Calculated properties

[DFT (LDA)] ordered CaZn2Al0.5Ga1.5 (C222, No. 21): density of states within about 0.4 eV of the Fermi level = 0.334 states/eV per atom, energy of mixing from CaZn2Al2 and CaZn2Ga2 in the I4/mmm structure = -2.189 meV/atom
[DFT-PBEsol] Ti3ZrHf2N6 (C2/m, No. 12), under 12 GPa pressure: volume = 10.0 Å³/atom
[MS1] NbAs (P4/nmm, No. 129), with the lattice vectors of HfAs: density of states within about 0.2 eV of the Fermi level = 0.682 states/eV per atom, mean Fermi velocity = 4.318 10⁵ m/s
[r²SCAN+D3(BJ)] As4Se3 (R-3m, No. 166): lattice constant a = 3.748 Å, lattice constant c = 39.37 Å, density = 5.581 g/cm³, mean distance to the nearest neighbour = 2.611 Å, shortest distance from As to its first shell of neighbours = 2.529 Å, longest distance from As to its first shell of neighbours = 2.779 Å
[DFT-r2SCAN] CoAgCuBr4 (I-4, No. 82), uniaxial ε_[110] = +3%, ε⊥ = 0 (remark: without LO-TO splitting): top optical phonon = 231 cm-1
[HSE06+D3(BJ)] Te4Sb3AsI4 (Cm, No. 8): volume = 33.4 Å³/atom
[DFT-HSE06] PtSnS2Se2 (P3m1, No. 156): theoretical band gap = 1.12 eV
[DFT-r2SCAN] rutile NbO2: density = 5.874 g/cm³, mean distance to the nearest neighbour = 2.005 Å, lattice constant a = 4.944 Å, lattice constant c = 2.890 Å, mean distance from the Nb site to its 6 nearest neighbours = 2.052 Å; vs measured: density = 5.9 g/cm³ (rutile type), a = 4.84 Å (rutile)
[PET-OMat-S (machine-learned potential)] Hf2CuAs3 (P-4m2, No. 115): elastic constant C44 = 17.18 GPa, Poisson's ratio (Hill average) = 0.364, longitudinal speed of sound in a polycrystal = 3.945 km/s, transverse speed of sound in a polycrystal = 1.824 km/s, elastic Debye temperature = 232.0 K
[BLYP] SnSrP2O8 (P-3, No. 147): theoretical band gap = 3.39 eV; vs measured: SnSrP2O8 (phase not stated): optical gap = 3.76 eV (UV absorption edge, UV-Vis absorption)
[GW (G0W0@PBE)] β-NaS (P6_3/mmc, No. 194): theoretical smallest direct gap = 2.959 eV
[DFT-HSE06] Sn2Ni3Cu2 (R-3m, No. 166): density of states within about 0.2 eV of the Fermi level = 0.364 states/eV per atom